[SevenNet-l3i5 (machine-learned potential)] Y2ScInO (space group P4/mmm, No. 123): E_f = -1.55 eV/atom
[v2-sregTM] BaNi (space group P63/mmc, No. 194): electronic DOS in a window of about ±0.2 eV centered on the Fermi energy = 0.803 states/eV per atom
[DFT (PBEsol)] Ga2BN2P (space group Imm2, No. 44), uniaxial [001] strain of +1%: calculated direct gap Eg,dir = 1.244 eV
[DFT (PBEsol)] InSbS4 (space group C2/m): E_f = -0.30 eV/atom
[DFT (PBEsol)] Au2Ni3AgIn2 (space group C222, No. 21) (remark: without LO-TO splitting): ω_max(Γ) = 207 1/cm
[HSE12+SOC] ScTiSnN (space group P-3m1, No. 164): electronic DOS in a window of about ±0.2 eV centered on the Fermi energy = 0.301 states/eV per atom
[PET-OMat-S+D3(BJ) (machine-learned potential)] ordered BaI0.5Br1.5 (space group P-4m2, No. 115): E_f = -2.40 eV/atom
[DFT (r2SCAN)] CsRbHg2Bi2 (space group P4mm, No. 99): electronic DOS in a window of about ±0.2 eV centered on the Fermi energy = 0.359 states/eV per atom
[PET-OMat-S (machine-learned potential)] NbCo2 (space group Immm, No. 71): E_f = 0.00 eV/atom; vs expt.: NbCo2 (Fd-3m): formation enthalpy -13.7 kcal/mol (298 K)
[HISS] cubic BaFeO3, biaxially strained by +2.4% in the (111) plane, cell otherwise fixed (remark: without LO-TO splitting): ω_max(Γ) = 438 1/cm
[MACE-MPA-0 (machine-learned potential)] Zr2CuGe (space group P4/mmm, No. 123) (remark: without LO-TO splitting): ω_max(Γ) = 201 1/cm
[PET-OMAD-S (machine-learned potential)] Cs2PbCl2I2 (space group I4/mmm, No. 139): atomic volume = 42.6 A^3/atom